Calculated properties

quartz (SiO₂) [P3₂21, No. 154], substitutional C on the Si site neighboring substitutional N on the O site, charge 0, C1 symmetry, local vibrational mode: the 2nd highest of 4, mainly a stretch of O-C, in a phonon gap
functional: PBEsol at r2SCAN's lattice
remark: its lab check passed, but had no case like this
harmonic frequency: 960 cm-1

dissociative electron attachment to gas-phase GeHI₃ yielding I⁻ and GeHI₂
functional: ωB97M-V//ωB97X-D3(BJ)
remark: not checked against measurements
0 K thermochemical threshold energy: -0.49 eV

Ga₂O₃ with an amorphous structure, H atom (neighbours Ga at 1.52 Å (which has 4 O); nearest O at 2.40 and 2.55 Å) at an O vacancy holding one H (charge -1; as H on metal; the missing O was bonded to 3 Ga; nearest metals Ga at 1.6 Å, Ga at 1.6 Å, Ga at 2.1 Å, Ga at 3.3 Å and Ga at 3.4 Å)
functional: HSE06 on r2SCAN geometries
remark: such values missed their lab check, which had only other elements; a learned potential made the glass; metals trap two of the electrons, and in HSE06 such forms are almost never as stable as charge +1
²H NMR quadrupolar coupling parameter C_Q: 0.088 MHz
asymmetry ηQ of the quadrupole coupling tensor: 0.08

the Σ9 (114)[1-10] symmetric tilt grain boundary in bcc Mo
functional: DFT-PBEsol
remark: not checked against measurements
interfacial work of separation: 4.90 J m-2

melt-quenched amorphous InGaZnO₄ (quench rate 270 K/ps), O atom (of a hydroxyl; neighbours Ga at 1.93 Å (which has 4 O), In at 2.35 Å (6 O); H at 0.975 Å; 0.97 Å from the defect) at interstitial H (charge +1; as a hydroxyl; nearest metals Ga at 2.4 Å, In at 2.6 Å, In at 2.8 Å, Zn at 2.9 Å and Ga at 3.1 Å)
functional: HSE06 on r2SCAN geometries
remark: such values missed their lab check; a learned potential made the glass
¹⁷O NMR quadrupolar coupling parameter C_Q: -6.10 MHz
asymmetry ηQ of the quadrupole coupling tensor: 0.52

hcp Zn [P6₃/mmc, No. 194]
functional: rev-vdW-DF2
phonon cutoff frequency ν_max, excluding LO–TO splitting: 212 cm-1
zero-point vibrational energy (ZPVE): 0.021 eV/atom
vibrational entropy S_vib(298 K), per mol f.u.: 42.9 J/(mol K)

Si(100)-(2×1), with one H on each dimer atom, etch step (*Si)2(*SiH)CH + HCl(g) → (*Si)(*SiH)CH2 + *SiCl (HCl breaking the C-Si back bond; C in place of the reacting Si atom), 1.18 nm² cell
functional: HSE06-D3(BJ)//r2SCAN+rVV10 with a ωB97M-V cluster correction
remark: not checked against measurements
adsorption energy ΔE_ads of the unreacted species (more negative = more strongly bound): -0.24 eV
relative energy of the product (separated reactants = 0): -0.38 eV

gas-phase dissociative electron attachment e⁻ + nBu → CH3CH2CH2CH⁻ + H, parent molecule: butyl radical
functional: ωB97M-V//ωB97X-D3(BJ)
remark: not checked against measurements
0 K thermochemical threshold energy: 4.01 eV

the reaction Nb(CH3)Cl* → Nb(CH3)* + Cl* on Si-terminated NbSi2(10-12)
functional: harmonic transition-state theory on optB88-vdW//rev-vdW-DF2
remark: the same calculation in rev-vdW-DF2 missed its lab check on barriers
log10(k1/s⁻¹), forward step, T = 200 °C: 6.3
log10(k1/s⁻¹), forward step, T = 300 °C: 7.6
log10(k1/s⁻¹), forward step, T = 400 °C: 8.6
common logarithm of the rate constant of the back reaction in s⁻¹ per site, at 300 °C and unit coverages: 9.2

layered hexagonal (held flat) ZnO, clamped to the wurtzite phase's (0001) plane at -3% biaxial strain
functional: r2SCAN+rVV10
remark: not checked against measurements
cell parameter a: 3.129 Å
lattice constant c: 5.077 Å

hydroxylated monoclinic HfO2(-111), with 2.3 terminal OH and 2.3 bridging OH per nm², band of the O-H stretch of OH bonded to Hf (one mode per cell) at the reacting site before the step OH* + EtSH → SEt* + H2O, 1.3 nm² cell
functional: r2SCAN+rVV10
remark: not checked against measurements
surface-normal component of the infrared intensity per cell: 13 km/mol

α-Al₂O₃ [R3̄c, No. 167], interstitial C, charge +1, spin 1/2, about C1 symmetry, nucleus: C with 2 O at 1.37 to 1.45 Å and 1 Al at 1.86 Å, part of the defect and with the most spin
functional: DFT-HSE06
remark: this charge is never the stable one
¹³C isotropic hyperfine parameter a_iso: 153 MHz
anisotropic ¹³C HFC A_aniso (A∥ = A_iso + 2A_aniso): 87.4 MHz
site spin magnetisation (Voronoi-cell integration): 0.724 electrons
site-projected net spin of s character (PAW sphere): 0.035 electrons
local p-channel spin population (PAW-sphere projection): 0.438 electrons